With r2SCAN+rVV10, we obtain for PtSb2Si (P31) a formation energy from the elements of -0.33 eV atom⁻¹.
Experiment gives Bi2O3 (P21/c) a formation enthalpy of -577 kJ/mol (298 K). Calculations on Bi2O3 (C2/c) with r2SCAN meta-GGA yield a formation energy from the elements of -1.24 eV atom⁻¹.
Calculations on BBeW (Pnma) with r2SCAN meta-GGA yield a formation energy from the elements of -0.31 eV atom⁻¹.
Calculations on V2Os2H3 (Pbam) with r2SCAN meta-GGA yield a formation energy from the elements of -0.12 eV atom⁻¹.
Calculations on AlCu3O6 (Ia-3) with r2SCAN meta-GGA yield a formation energy from the elements of -1.19 eV atom⁻¹.
Calculations on PtTe5TiY (P3) with r2SCAN+rVV10 yield a formation energy from the elements of -0.87 eV atom⁻¹.
Calculations on CCl7Tc (Cc) with r2SCAN+rVV10 yield a formation energy from the elements of -0.67 eV atom⁻¹.
Calculations on C2MoTa2 (P4mm) with r2SCAN meta-GGA yield a formation energy from the elements of -0.45 eV atom⁻¹.
Calculations on Sc2TiMn (Fm-3m) with r2SCAN meta-GGA yield a formation energy from the elements of 0.00 eV atom⁻¹.
Calculations on HfSnN2 (R3m) with r2SCAN+rVV10 yield a formation energy from the elements of -0.84 eV atom⁻¹.
Calculations on BiO6Sc3 (P21/m) with r2SCAN+rVV10 yield a formation energy from the elements of -3.19 eV atom⁻¹.
With r2SCAN meta-GGA, we obtain for Al3InN4 (Cm) a formation energy from the elements of -1.16 eV atom⁻¹.